First-principles data

When TiLiO₂(100) in I4₁/amd is calculated with r2SCAN+rVV10, the γ_surf is 1.33 J m-2. When the (001) surface of Bi3TaO7 in P-1 is calculated with r2SCAN+rVV10, the γ_surf is 0.58 J m-2. When Bi₅Se₈(100) in F-43m is calculated with r2SCAN+rVV10, the γ_surf is 0.25 J m-2. We ran r²SCAN on Sn₂Au₂Cs(100) in C2/m and found that its γ_surf is 0.22 J m-2. When the (201) surface of Ti3Nb2C4 in C2/m is calculated with r²SCAN, the γ_surf is 2.55 J m-2. When SnSe₂(111) in Fd-3m is calculated with r²SCAN, the γ_surf is 0.29 J m-2. We ran r²SCAN on ZnNi₂Sc₂(301) in P4/mbm (spin-restricted) and found that its γ_surf is 1.48 J m-2. When the (13-3) surface of Mg2ZnTe3 in Cc is calculated with r2SCAN+rVV10, the γ_surf is 0.45 J m-2.